Calculated properties

According to r²SCAN+U and HSE06, rhombohedral ZnMn2GeO6 in R3 has a C15 of 1.1 GPa.
At the r²SCAN+rVV10 and r²SCAN level, orthorhombic CdBeTe2 in Pmc2_1 shows a C11 of 78.3 GPa, a C12 of 35.1 GPa, a C13 of 25.5 GPa, a C22 of 87.7 GPa, a C23 of 32.5 GPa and a C33 of 102 GPa.